Computed values

With r2SCAN+rVV10, we obtain for C11H8CdClN3S [P-1] a C–H nearest-neighbor distance of 1.08 Å, a C–N nearest-neighbor distance of 1.17 Å, a C–S nearest-neighbor distance of 1.63 Å, a Cd–N nearest-neighbor distance of 2.30 Å and a Cd–Cl nearest-neighbor distance of 2.57 Å.